Nb₄BSi(101) slab in P4/mcc, tetragonal, slab thickness = 5.7 Å; HSE06; density of states within about 0.2 eV of the Fermi level: 0.551 states/eV per atom
rock-salt chromium nitride, zinc dopant on a chromium site, sublattice concentration 1/16; r2SCAN+rVV10 (remark: not the ground state); density of states within about 0.4 eV of the Fermi level: 0.499 states/eV per atom; spin polarisation near the Fermi level: 87.74 %; net spin moment of the cell: 43.48 μB; largest spin moment on one atom: 2.613 μB